Calculations on a (001) slab of Cr2Ta2C3 (C2/m) (9.7 Å film) with DFT-LDA yield a total magnetic moment per atom of 0.13 μB/atom.